SnGe9 (space group R3m), Al substituting for Sn, 1 in 4 | PET-OMat-S (machine-learned potential) | energy of substitution: -0.16 eV
tetragonal LiBeAs (lithium beryllium arsenide) (space group P4/nmm), substitutional P impurity at the As site (P_As), 1 out of 8 | SevenNet-l3i5 (machine-learned potential) | energy of substitution: -0.36 eV
trigonal CdHgTe2 (cadmium mercury telluride) (space group P3m1), substitutional Ga impurity at the Hg site (Ga_Hg), 1 out of 9 | r²SCAN | energy of substitution: 0.12 eV
rhombohedral BeSnAs2 (beryllium tin arsenide) (space group R3m), substitutional Al impurity at the Sn site (Al_Sn), 1 out of 7 | GGA-PBE | energy of substitution: -0.51 eV
hexagonal V5Si3 (pentavanadium trisilicide) (space group P63/mcm), substitutional Mo impurity at the vanadium site (Mo_V) (8-fold site), 1 out of 20 | GGA-PBE | energy of substitution: 0.62 eV
hexagonal Rb3As (trirubidium arsenide) (space group P63/mmc), substitutional S impurity at the As site (S_As), 1 out of 6 | GGA-PBE | energy of substitution: -1.35 eV
orthorhombic GeSnO4 (space group Cmmm), substitutional N impurity at the O site (N_O) (next to 2 Ge and 1 Sn), 1 out of 16 | SevenNet-l3i5 (machine-learned potential) | energy of substitution: 4.58 eV
monoclinic TiSe2O6 (space group P21/c), substitutional Sb impurity at the Ti site (Sb_Ti), 1 out of 4 | GGA-PBE (remark: doubtful) | energy of substitution: 5.96 eV
cubic Ba2ZrTiO6 (barium zirconium titanium oxide) (space group Fm-3m), substitutional Ta impurity at the Zr site (Ta_Zr), 1 out of 4 | MACE-MPA-0 (machine-learned potential) | energy of substitution: 0.67 eV
cubic rhenium(VI) oxide, substitutional F impurity at the O site (F_O), 1 out of 24 | SevenNet-l3i5 (machine-learned potential) | energy of substitution: -0.90 eV
rhombohedral Li3SbS3 (lithium thioantimonate(III)) (space group R-3), substitutional Pb impurity at the Sb site (Pb_Sb), 1 out of 4 | MACE-MPA-0 (machine-learned potential) | energy of substitution: -0.16 eV
orthorhombic Sn3SiO8 (space group Cmmm), substitutional F impurity at the O site (F_O) (next to 1 Si and 2 Sn), 1 out of 16 | SevenNet-l3i5+D3(BJ) (machine-learned potential) | energy of substitution: 0.04 eV